Computed values

lanthanum scandium oxide (LaSc$_3$O$_6$) [R$\bar{3}$] | DFT-PBEsol | incompressibility 137 GPa
barium manganese antimonide (BaMn$_2$Sb$_2$) [I4/mmm], +1% uniaxial strain along [100] | hybrid DFT (HSE06) (remark: not the ground state) | net magnetic moment μ 1.98 μB/atom
Ba-Pt-Ga compound BaPtGa$_3$ [I4mm] | DFT-PBEsol | V/N 21.3 Å^3/atom
hafnium zirconium nitride (HfZrN) [P3m1] | DFT-PBEsol | density of states within about 0.2 eV of the Fermi energy 0.930 states/eV per atom | mean carrier speed at the Fermi energy 2.745 10⁵ m/s | G$_{Hill}$ 60.81 GPa | VRH-averaged elastic modulus E 162.9 GPa | c$_{11}$ 333.1 GPa | c$_{12}$ 70.22 GPa